Simulation summary

Crystal & System & Method & Remark & Result \\
\hline
gas-phase reaction Mo(NMe2)5 → Mo(NMe2)4 + NMe2 & - & r²SCAN-D4//PBE0-D3(BJ) & not checked against measurements & BDE at 298 K 142.1 kJ mol⁻¹ \\
wurtzite AlN doped with 8.33% Nd on the cation sites & cell relaxed to zero stress, single Al44Nd4N48 SQS, all units switched together via the layered hexagonal phase & DFT-LDA & not checked against measurements & energy barrier to polarisation reversal, ΔE_b 216.4 meV per formula unit; energy of the polarization-reversed state with respect to the starting state, for a fixed dopant arrangement 1.0 meV per formula unit; c-axis spontaneous polarization, half the polarization change on switching 128.2 μC/cm² \\
the gas-phase ion-pair formation e⁻ + InCl2(SMe) → InCl(SMe)⁺ + Cl⁻ + e⁻ & - & CCSD(T)//ωB97X-D3(BJ) & not checked against measurements & thermodynamic threshold energy at 0 K 7.66 eV \\
NH2NH* → NH2N* + H* on N/Ti-terminated TiN(100) & - & r²SCAN+rVV10//rev-vdW-DF2 & the same calculation in rev-vdW-DF2 missed its lab check & activation barrier relative to the adsorbed reactant 1.52 eV \\
the reaction AlClF* → AlCl* + F* on Al-terminated Al3Ti(110) & - & r²SCAN+rVV10//rev-vdW-DF2 & this method puts whole depositions too far uphill & ΔE_rxn (species adsorbed separately) 0.54 eV \\
amorphous oxide with a metal composition of In:Ga:Zn = 2:1:1 & Ga atom (bonded to 4 O; 3.17 Å from the defect) at interstitial H (charge -1; as H on metal; nearest metals Ga at 1.8 Å, In at 2.0 Å, Zn at 2.5 Å, In at 3.1 Å and Ga at 3.2 Å) & r2SCAN meta-GGA & such values missed their lab check; a learned potential made the glass; usually not the lowest form at this charge & C_Q (e²qQ/h) of ⁷¹Ga 19.7 MHz; quadrupole asymmetry parameter η 0.41 \\
a single Au adatom on bare GaN(10-10) & - & DFT (PBEsol) & the same calculation in r2SCAN+rVV10 missed its lab check on barriers & lowest hopping diffusion barrier 0.453 eV; second-lowest directional hopping barrier for surface diffusion 0.719 eV \\
Ta(HCl)NCl4 adsorbed on the N-terminated (10-11) surface of ε-TaN & - & rev-vdW-DF2 & some starts fell apart, so it may be short-lived & total net Bader charge summed over the adsorbate atoms -1.35 e; work function shift on adsorption at 1 adsorbate per 1.12 nm² 0.07 eV; ω_max of the adsorbate (harmonic) 2737 cm-1 \\